We ran DFT (PBEsol) on MgLu₂TiO₆ in P4/mmm and found that its lowest optical phonon at the zone centre (negative if imaginary) is -182.7 cm⁻¹.

We ran SevenNet-l3i5 (machine-learned potential) on RhNi₂Al₃ in P-3m1 and found that its lowest optical phonon at the zone centre (negative if imaginary) is 106.2 cm⁻¹.

We ran MACE-MPA-0 (machine-learned potential) on Mn₂CoNiSb₂ in R3m and found that its lowest optical phonon at the zone centre (negative if imaginary) is 90.03 cm⁻¹.

We ran SevenNet-0 (machine-learned potential) on Ir₅Ge₂Si₃ in P4/mmm and found that its lowest optical phonon at the zone centre (negative if imaginary) is -78.17 cm⁻¹.

We ran SevenNet-l3i5 (machine-learned potential) on Ge7C in R3 and found that its lowest optical phonon at the zone centre (negative if imaginary) is 62.77 cm⁻¹.

We ran SevenNet-0 (machine-learned potential) on Hg₃S₂Te in P3m1 and found that its lowest optical phonon at the zone centre (negative if imaginary) is 17.83 cm⁻¹.

When Ca₂ScMnBi₄ in P-4m2 is calculated with PET-OMat-S (machine-learned potential), the lowest optical phonon at the zone centre (negative if imaginary) is -26.20 cm⁻¹.

We ran GFN1-xTB (tight binding) on Ge₃Si in P-4m2 (-1.5% uniaxial strain along [100]) and found that its lowest optical phonon at the zone centre (negative if imaginary) is 68.77 cm⁻¹.